A15 Nb; HSE12s; electronic density of states near the Fermi level (within about 0.2 eV): 0.892 states/eV per atom
ZrNb4Co [P4/mmm]; r2SCAN; electronic density of states near the Fermi level (within about 0.2 eV): 1.235 states/eV per atom
Hf4CrAlN2 [P-6m2]; AM05 (remark: doubtful); electronic density of states near the Fermi level (within about 0.2 eV): 1.031 states/eV per atom
SnSi2 [I4/mmm]; PBEsol; electronic density of states near the Fermi level (within about 0.2 eV): 0.463 states/eV per atom; average v_F: 12.45 10⁵ m/s; total energy with respect to the Pm structure: 168.0 meV per atom
CoGe2 [C2/m], under biaxial strain of +3% in the (001) plane, other dimensions fixed; r2SCAN+rVV10; electronic density of states near the Fermi level (within about 0.2 eV): 0.525 states/eV per atom
LaCoGe [P4/nmm], under biaxial strain of -2.25% in the (001) plane, other dimensions fixed; r2SCAN (remark: doubtful: it relaxed to a cell whose proportions differ from the given one's by over 8%); electronic density of states near the Fermi level (within about 0.2 eV): 0.780 states/eV per atom; degree of spin polarisation around E_F: -21.70 %; maximum local spin moment: 1.155 μ_B; strain energy per atom: 9.400 meV per atom; mean in-plane normal stress in the tension-positive convention: -2.661 GPa
Rh2NiAl4 [R-3m]; r2SCAN+SOC; electronic density of states near the Fermi level (within about 0.2 eV): 0.279 states/eV per atom
HfZn3Ga3 [R-3m]; r2SCAN; electronic density of states near the Fermi level (within about 0.2 eV): 0.254 states/eV per atom
Ag5Cu3 [I4mm], -3% uniaxial deformation along [100], cell otherwise fixed; PBEsol; electronic density of states near the Fermi level (within about 0.2 eV): 0.249 states/eV per atom; strain energy per atom: 7.433 meV per atom; tension-positive uniaxial stress: -5.677 GPa
Nb5W4Co [P4/mmm], biaxial ε_∥ = -3%, (100) plane; HSE06 (remark: not the ground state; doubtful); electronic density of states near the Fermi level (within about 0.2 eV): 0.538 states/eV per atom; strain energy per atom: 37.84 meV per atom; mean in-plane normal stress in the tension-positive convention: -12.58 GPa
Nb2Ru5Al [Pmmm]; r2SCAN; electronic density of states near the Fermi level (within about 0.2 eV): 0.845 states/eV per atom
CoPt3Ni4 [Imm2], under biaxial strain of +2% in the (100) plane, other dimensions fixed; HSE06; electronic density of states near the Fermi level (within about 0.2 eV): 0.330 states/eV per atom; degree of spin polarisation around E_F: -32.83 %; maximum local spin moment: 2.418 μ_B
Mn4CuAl5 [P4/mmm]; PBEsol; electronic density of states near the Fermi level (within about 0.2 eV): 0.501 states/eV per atom; degree of spin polarisation around E_F: -32.39 %; maximum local spin moment: 2.237 μ_B; magnetocrystalline anisotropy energy (MAE, easy axis positive): 0.119 meV per atom; magnetocrystalline anisotropy energy per unit volume (positive values favor an easy axis): 1.500 MJ/m³; orbital magnetic moment of the most magnetic element: 0.030 μ_B
Ru2NiAl2 [I4mm], +2.4% uniaxial deformation along [001], cell otherwise fixed; r2SCAN; electronic density of states near the Fermi level (within about 0.2 eV): 1.025 states/eV per atom; strain energy per atom: 6.576 meV per atom; tension-positive uniaxial stress: 6.807 GPa
tetrataenite (FeNi); TPSS; electronic density of states near the Fermi level (within about 0.2 eV): 0.574 states/eV per atom; average v_F: 5.222 10⁵ m/s; degree of spin polarisation around E_F: -48.65 %; maximum local spin moment: 2.735 μ_B; vs measured: Fe0.5Ni0.5 (alloy, Fm-3m): ordered moment 2.54 μB (single crystal, for Fe, 300 K, disordered, neutron scattering)
Pb3Ge2Sn [I-4m2], biaxial ε_∥ = -0.75%, (001) plane; HSE06; electronic density of states near the Fermi level (within about 0.2 eV): 0.185 states/eV per atom
MgLa2Li3Al4 [P-4m2]; r2SCAN; electronic density of states near the Fermi level (within about 0.2 eV): 0.720 states/eV per atom
ScHfIrCo [F-43m], +2% biaxial strain in the (110) plane, other dimensions held; vdW-DF; electronic density of states near the Fermi level (within about 0.2 eV): 0.579 states/eV per atom; average v_F: 3.678 10⁵ m/s; degree of spin polarisation around E_F: 16.69 %; maximum local spin moment: 0.953 μ_B
Sr2Au3AlGa4 [P-4m2]; WC; electronic density of states near the Fermi level (within about 0.2 eV): 0.427 states/eV per atom
ZrI2 [P-3m1]; HSE06+D3(BJ); electronic density of states near the Fermi level (within about 0.2 eV): 0.382 states/eV per atom; average v_F: 5.319 10⁵ m/s
VPdTe4 [Cm]; r2SCAN+rVV10; electronic density of states near the Fermi level (within about 0.2 eV): 0.410 states/eV per atom; degree of spin polarisation around E_F: 7.91 %; maximum local spin moment: 1.465 μ_B
Zr3W2 [I4/mmm], uniaxial [001] strain of -0.8%; r2SCAN+SOC; electronic density of states near the Fermi level (within about 0.2 eV): 1.425 states/eV per atom; strain energy per atom: 0.286 meV per atom; tension-positive uniaxial stress: -0.517 GPa
LiZrPdIn [P4/nmm], on the lattice of LiZrNiIn; LDA; electronic density of states near the Fermi level (within about 0.2 eV): 0.519 states/eV per atom
UNCl [P4/nmm]; PBEsol+U+D3(BJ) (remark: doubtful: it relaxed to a cell whose proportions differ from the given one's by over 8%); electronic density of states near the Fermi level (within about 0.2 eV): 0.339 states/eV per atom; degree of spin polarisation around E_F: 100 %; maximum local spin moment: 1.766 μ_B